Simulation summary

With PBEsol, we obtain for Mn segregated at the Σ5 (210)[001] symmetric tilt grain boundary in fcc Ir (one solute atom per 0.83 nm²) (remark: the same calculation in r2SCAN missed its lab check) a segregation energy at the most stable site, relative to a substitutional site in bulk Ir (negative = favorable segregation) of 0.23 eV.